{"formula": "amorphous InGaZnO4 (cooled at 270 K/ps)", "case": "O atom (bonded to 3 In and 1 Zn; 3.67 Å from the defect) at interstitial H (charge -1; as H on metal; nearest metals Zn at 1.7 Å, In at 1.8 Å, Zn at 2.9 Å, Ga at 3.2 Å and In at 3.4 Å)", "xc": "LAK on r²SCAN geometries", "remark": "such values missed their lab check; a learned potential made the glass; usually not the lowest form at this charge; includes a lasting rearrangement of the glass", "quadrupole coupling C_Q of ¹⁷O [MHz]": -1.76}
{"formula": "a-InGaZnO (In:Ga:Zn = 2:1:1)", "case": "O atom (bonded to 2 In and 2 Zn at 1.98 to 2.29 Å), sample 5, generated by quenching, no defect introduced", "xc": "r2SCAN", "remark": "such values missed their lab check; a learned potential made the glass", "quadrupole coupling C_Q of ¹⁷O [MHz]": 0.90, "field-gradient asymmetry η": 0.72}
{"formula": "a-InGaZnO (In:Ga:Zn = 5:1:3)", "case": "O atom (bonded to 2 In and 2 Zn at 1.96 to 2.18 Å), sample 2, generated by quenching, no defect introduced", "xc": "r2SCAN", "remark": "such values missed their lab check; a learned potential made the glass; the sign means little, as η is near 1", "quadrupole coupling C_Q of ¹⁷O [MHz]": 1.83, "field-gradient asymmetry η": 0.90}
{"formula": "a-InGaZnO (In:Ga:Zn = 4:2:3)", "case": "O atom (bonded to 3 In; 3.05 Å from the defect) at an O vacancy holding one H (charge +1; as H on metal; the missing O was bonded to 2 In and 1 Zn; nearest metals In at 2.0 Å, Zn at 2.1 Å, In at 2.1 Å, Ga at 3.5 Å and In at 3.5 Å)", "xc": "LAK on r²SCAN geometries", "remark": "such values missed their lab check; a learned potential made the glass", "quadrupole coupling C_Q of ¹⁷O [MHz]": 2.89}
{"formula": "a-InGaZnO (In:Ga:Zn = 4:1:1)", "case": "O atom (bonded to 2 In and 1 Ga; 2.68 Å from the defect) at an O vacancy holding one H (charge -1; as H on metal; the missing O was bonded to 1 In and 2 Ga; nearest metals Zn at 1.7 Å, In at 1.8 Å, In at 2.3 Å, In at 2.4 Å and Ga at 3.5 Å)", "xc": "LAK on r²SCAN geometries", "remark": "such values missed their lab check; a learned potential made the glass; metals trap two of the electrons, and in HSE06 such forms are almost never as stable as charge +1", "quadrupole coupling C_Q of ¹⁷O [MHz]": 5.03}
{"formula": "amorphous ternary oxide containing gallium and zinc in a mole ratio of 1 to 1", "case": "O atom (bonded to 1 Ga and 3 Zn; 3.04 Å from the defect) at interstitial H (charge -1; as H on metal; nearest metals Zn at 1.7 Å, Zn at 1.9 Å, Zn at 2.3 Å, Zn at 2.8 Å and Zn at 3.0 Å)", "xc": "LAK on r²SCAN geometries", "remark": "such values missed their lab check; a learned potential made the glass; usually not the lowest form at this charge; includes a lasting rearrangement of the glass", "quadrupole coupling C_Q of ¹⁷O [MHz]": -2.69}
{"formula": "a-InGaZnO (In:Ga:Zn = 1:2:1)", "case": "O atom (bonded to 1 In, 1 Ga and 1 Zn; 3.43 Å from the defect) at an O vacancy holding one H (charge -1; as H on metal; the missing O was bonded to 2 In and 1 Ga; nearest metals Ga at 1.6 Å, In at 1.9 Å, In at 2.3 Å, In at 3.2 Å and Zn at 3.3 Å)", "xc": "r2SCAN", "remark": "such values missed their lab check; a learned potential made the glass; metals trap two of the electrons, and in HSE06 such forms are almost never as stable as charge +1", "quadrupole coupling C_Q of ¹⁷O [MHz]": 5.19, "field-gradient asymmetry η": 0.21}
{"formula": "amorphous ternary oxide containing indium and zinc in a mole ratio of 1 to 2", "case": "O atom (bonded to 1 In and 2 Zn at 1.94 to 2.03 Å), sample 1, generated by quenching, no defect introduced", "xc": "r²SCAN with semicore states", "remark": "such values missed their lab check; a learned potential made the glass", "quadrupole coupling C_Q of ¹⁷O [MHz]": 3.71}